Calculations on the band of the skeletal bend at N bonded to two C and Hf (mixed with the skeletal bend at Hf bonded to three N and two O; bend of OH bonded to Hf and Si; the 3rd highest in wavenumber of 3 such; one mode per cell) at the reacting site after the step O-H* + Hf(NEt2)4 → O-Hf(NEt2)3* + HNEt2 on α-cristobalite SiO₂(101) slab bearing 4.9 single silanols (≡Si-OH) per square nanometer of surface (slab model with a cell area of 1.6 nm²) with rev-vdW-DF2 (remark: such values missed their lab check in r2SCAN+rVV10; the product may have lower forms) yield a band position (harmonic approximation) of 394 cm^-1.